DFT results

Within GGA-PBEsol, Rb2CdCl2Br2 (I4/mmm) is found to have an elastic stiffness coefficient c33 of 34.34 GPa, an elastic stiffness coefficient c44 of 4.19 GPa, a ν_VRH of 0.326, a longitudinal acoustic velocity (polycrystalline average) of 2.828 km/s, a transverse elastic wave velocity in the polycrystal of 1.436 km/s and a θD from the mean sound velocity of 150.2 K.
Within GGA-PBEsol, hexagonal Sr5Ca (P-62m) is found to have an elastic stiffness coefficient c33 of 29.88 GPa, an elastic stiffness coefficient c44 of 6.98 GPa, a ν_VRH of 0.256, a longitudinal acoustic velocity (polycrystalline average) of 2.937 km/s, a transverse elastic wave velocity in the polycrystal of 1.682 km/s and a θD from the mean sound velocity of 150.8 K.
tetragonal BaMgCu (P4/nmm) was studied in GGA-PBEsol, where its elastic stiffness coefficient c33 equals 17.76 GPa, its elastic stiffness coefficient c44 equals 13.03 GPa, its ν_VRH equals 0.250, its longitudinal acoustic velocity (polycrystalline average) equals 2.783 km/s, its transverse elastic wave velocity in the polycrystal equals 1.608 km/s and its θD from the mean sound velocity equals 174.3 K.
alpha-Ta2C was studied in HSE, where its elastic stiffness coefficient c33 equals 546.0 GPa, its elastic stiffness coefficient c44 equals 135.3 GPa, its ν_VRH equals 0.272, its longitudinal acoustic velocity (polycrystalline average) equals 5.634 km/s, its transverse elastic wave velocity in the polycrystal equals 3.152 km/s and its θD from the mean sound velocity equals 436.1 K.
Within GGA-PBEsol, LaYBi (I4/mmm) is found to have an elastic stiffness coefficient c33 of 126.6 GPa, an elastic stiffness coefficient c44 of 32.90 GPa, a ν_VRH of 0.239, a longitudinal acoustic velocity (polycrystalline average) of 3.584 km/s, a transverse elastic wave velocity in the polycrystal of 2.099 km/s and a θD from the mean sound velocity of 223.8 K.
Within GGA-PBEsol, rhombohedral Ti2Cr2C3N (R-3m) is found to have an elastic stiffness coefficient c33 of 561.1 GPa, an elastic stiffness coefficient c44 of 189.1 GPa, a ν_VRH of 0.250, a longitudinal acoustic velocity (polycrystalline average) of 9.848 km/s, a transverse elastic wave velocity in the polycrystal of 5.684 km/s and a θD from the mean sound velocity of 908.8 K.
tetragonal AgIn3P2Te2 (P-4m2) was studied in GGA-PBEsol, where its elastic stiffness coefficient c33 equals 73.82 GPa, its elastic stiffness coefficient c44 equals 24.93 GPa and its ν_VRH equals 0.337.
Within HSE, rhombohedral Nb3Mo3AgAl (R3) is found to have an elastic stiffness coefficient c33 of 289.5 GPa, an elastic stiffness coefficient c44 of 92.79 GPa and a ν_VRH of 0.337.
tetragonal CaFeNiSi2 (I-4m2) was studied in GGA-PBEsol, where its elastic stiffness coefficient c33 equals 189.0 GPa, its elastic stiffness coefficient c44 equals 89.77 GPa, its ν_VRH equals 0.224, its longitudinal acoustic velocity (polycrystalline average) equals 6.985 km/s, its transverse elastic wave velocity in the polycrystal equals 4.166 km/s and its θD from the mean sound velocity equals 560.4 K.
Within GGA-PBEsol, hexagonal Ti2Co3Ge (P63/mmc) is found to have an elastic stiffness coefficient c33 of 381.1 GPa, an elastic stiffness coefficient c44 of 39.17 GPa, a ν_VRH of 0.335, a longitudinal acoustic velocity (polycrystalline average) of 6.404 km/s, a transverse elastic wave velocity in the polycrystal of 3.190 km/s and a θD from the mean sound velocity of 461.6 K.
rhombohedral TiTa2NbMo4 (R-3m) was studied in GGA-PBEsol, where its elastic stiffness coefficient c33 equals 295.3 GPa, its elastic stiffness coefficient c44 equals 76.96 GPa, its ν_VRH equals 0.375, its longitudinal acoustic velocity (polycrystalline average) equals 5.199 km/s, its transverse elastic wave velocity in the polycrystal equals 2.328 km/s and its θD from the mean sound velocity equals 309.9 K.
Within GGA-PBEsol, tetragonal Hf6FeNi (I4/mmm) is found to have an elastic stiffness coefficient c33 of 179.8 GPa, an elastic stiffness coefficient c44 of 60.89 GPa, a ν_VRH of 0.316, a longitudinal acoustic velocity (polycrystalline average) of 3.909 km/s, a transverse elastic wave velocity in the polycrystal of 2.030 km/s and a θD from the mean sound velocity of 257.1 K.